Computed values

Al6NbTa [#12], Ge replacing Al (next to 8 Al, 2 Nb and 2 Ta), 2.78% Ge / PBE / D(E) averaged from about 0.4 eV below to about 0.4 eV above E_F: 0.195 states/eV per atom